DFT results

crystal; symmetry; case; functional; lattice constant a [Å]; lattice constant c [Å]; density [g/cm³]; mean distance to the nearest neighbour [Å]; shortest distance from O to its first shell of neighbours [Å]; longest distance from O to its first shell of neighbours [Å]; lab value
wurtzite beryllium oxide; P63mc; [1-100] axis strained uniaxially by +2.4%; DFT (r2SCAN); 2.740; 4.361; 2.974; 1.651; 1.651; 1.669; "unstrained BeO (bromellite, P63mc): density 3.02 g/cm³; unstrained BeO (wurtzite, P63mc): a = 2.7, c = 4.38 Å"